Computed values

Nb14WRh (Cmmm), neutral W-on-Nb antisite (site 4 of 6), 32-atom cell, from the pure elements | r2SCAN meta-GGA | defect formation energy: 0.26 eV
Sn4GeSe10 (P-3m1), neutral Se vacancy (site 5 of 5), 45-atom cell, from the pure elements | HSE06+D3(BJ) (remark: doubtful: it includes the strain energy of another functional's geometry) | defect formation energy: 1.66 eV
Ba2MgPtO6 (Fm-3m), neutral barium vacancy (V_Ba), relative to the pure elements, supercell of 30 atoms | TM (remark: doubtful: it includes the strain energy of another functional's geometry) | defect formation energy: 9.30 eV
CdZn5Te6 (R3), neutral tellurium vacancy (V_Te) (site 1 of 4), relative to the pure elements, supercell of 24 atoms | r2SCAN+SOC (remark: doubtful: it includes the strain energy of another functional's geometry) | defect formation energy: 2.96 eV
filled skutterudite ThFe4P12, neutral thorium-on-iron antisite defect (Th_Fe), relative to the pure elements, supercell of 34 atoms | SevenNet-l3i5 (machine-learned potential) | defect formation energy: 2.88 eV
Sr2NiCuAs2 (P-6m2), neutral copper vacancy (V_Cu), relative to the pure elements, supercell of 24 atoms | HSE06 hybrid DFT (remark: doubtful: it includes the strain energy of another functional's geometry) | defect formation energy: 1.16 eV
Rh2CuSi (P4/mmm), neutral He interstitial, 32-atom cell, from the pure elements | r2SCAN+SOC (remark: doubtful: it includes the strain energy of another functional's geometry) | defect formation energy: 4.12 eV
IrCo5 (Cm), neutral iridium-on-cobalt antisite defect (Ir_Co) (site 4 of 5), 36-atom simulation cell, Co-rich chemical potentials | r2SCAN meta-GGA | defect formation energy: 0.05 eV
MgGaAlO4 (C2/m), neutral oxygen vacancy (V_O) (next to 3 Ga and 2 Mg), relative to the pure elements, supercell of 42 atoms | HSE06 hybrid DFT (remark: doubtful: it includes the strain energy of another functional's geometry) | defect formation energy: 5.20 eV
Ti2NbRu6Al3 (P-3m1), neutral Al-on-Ti antisite, 36-atom cell, from the pure elements | DFT (PBEsol) | defect formation energy: 0.55 eV
Nb2Ge (I4/mcm), neutral germanium vacancy (V_Ge), 24-atom simulation cell, Nb-rich chemical potentials | MS-B86bl (remark: doubtful: it includes the strain energy of another functional's geometry) | defect formation energy: 1.72 eV
MnGeCl4 (C2/m), neutral interstitial hydrogen atom (H_i), relative to the pure elements, supercell of 36 atoms | rVV10 | defect formation energy: 1.58 eV
Be2Zn4SeTe5 (Cm), neutral selenium-on-tellurium antisite defect (Se_Te) (site 2 of 5), relative to the pure elements, supercell of 36 atoms | HSE06 hybrid DFT (remark: doubtful: it includes the strain energy of another functional's geometry) | defect formation energy: -0.63 eV
K2HgSnSe4 (I-42m), neutral mercury vacancy (V_Hg), relative to the pure elements, supercell of 32 atoms | SCAN+rVV10 (remark: doubtful: it includes the strain energy of another functional's geometry) | defect formation energy: 2.45 eV
BiCrF6 (R-3), neutral bismuth-on-chromium antisite defect (Bi_Cr), relative to the pure elements, supercell of 32 atoms | HSE06 hybrid DFT (remark: doubtful: it includes the strain energy of another functional's geometry) | defect formation energy: 3.17 eV
Sc2IrCo (Fm-3m), neutral Co-on-Ir antisite, 32-atom cell, from the pure elements | r2SCAN meta-GGA | defect formation energy: 1.87 eV
Nb3V4Sn2 (P-3m1), neutral tin-on-niobium antisite defect (Sn_Nb) (next to 6 Sn and 8 V), relative to the pure elements, supercell of 36 atoms | HSE06 hybrid DFT (remark: doubtful: it includes the strain energy of another functional's geometry) | defect formation energy: 0.04 eV
RhCu7 (Fm-3m), neutral N interstitial, 32-atom cell, Rh-rich | TM (remark: doubtful: it includes the strain energy of another functional's geometry) | defect formation energy: 1.66 eV
Be4CdZn3Te8 (P3m1), neutral beryllium vacancy (V_Be) (site 1 of 4), relative to the pure elements, supercell of 48 atoms | DFT (PBEsol) (remark: doubtful) | defect formation energy: 1.77 eV
Sn2Si3 (Cm), neutral H interstitial, 30-atom cell, Si-rich | SOGGA (remark: doubtful: it includes the strain energy of another functional's geometry) | defect formation energy: 0.82 eV
Sr2Rh3PdGe4 (P-4m2), neutral Ge interstitial, 30-atom cell, from the pure elements | DFT (PBEsol) | defect formation energy: 1.72 eV
In4HgTe3 (P2/c), neutral indium vacancy (V_In) (next to 1 Hg and 5 Te), relative to the pure elements, supercell of 32 atoms | DFT-LDA (remark: doubtful: it includes the strain energy of another functional's geometry) | defect formation energy: 0.91 eV
Au3In (Pm-3m), neutral interstitial nitrogen atom (N_i), 32-atom simulation cell, Au-rich chemical potentials | PET-MAD-S 1.6 (machine-learned potential) | defect formation energy: 2.47 eV
CaLa2Ru (C2/m), neutral interstitial hydrogen atom (H_i), relative to the pure elements, supercell of 24 atoms | rev-vdW-DF2 (remark: doubtful: it includes the strain energy of another functional's geometry) | defect formation energy: -0.31 eV
ordered Ge0.75Si0.25 (P3), neutral silicon vacancy (V_Si) (site 3 of 3), 72-atom simulation cell, Ge-rich chemical potentials | DFT (PBEsol) (remark: doubtful) | defect formation energy: 1.94 eV
CaAu3Al7 (R-3c), neutral aluminum vacancy (V_Al) (9-fold site), relative to the pure elements, supercell of 44 atoms | r2SCAN meta-GGA | defect formation energy: 2.06 eV
Ta4Ni3 (Cmmm), neutral nickel-on-tantalum antisite defect (Ni_Ta) (14-fold site), 28-atom simulation cell, Ni-rich chemical potentials | GAM (remark: doubtful: it includes the strain energy of another functional's geometry) | defect formation energy: -0.33 eV
Ta2Nb2VN5 (P-6m2), neutral niobium vacancy (Vac_Nb), relative to the pure elements, supercell of 40 atoms | PET-OMAD-S (machine-learned potential) | defect formation energy: 2.95 eV
MgLaZn2In (I-4m2), neutral magnesium-on-zinc antisite defect (Mg_Zn), relative to the pure elements, supercell of 25 atoms | r2SCAN meta-GGA | defect formation energy: 0.76 eV
TaIr2Cu (I4/mmm), neutral Ir vacancy, 32-atom cell, from the pure elements | MACE-MPA-0 (machine-learned potential) | defect formation energy: 2.19 eV
Pd4AuAl (C2/m), neutral gold vacancy (V_Au), relative to the pure elements, supercell of 36 atoms | HSE06 hybrid DFT (remark: doubtful: it includes the strain energy of another functional's geometry) | defect formation energy: 1.49 eV
Sr2Au2Al (Fdd2), neutral aluminum-on-gold antisite defect (Al_Au), relative to the pure elements, supercell of 30 atoms | DFT (PBEsol) | defect formation energy: 1.11 eV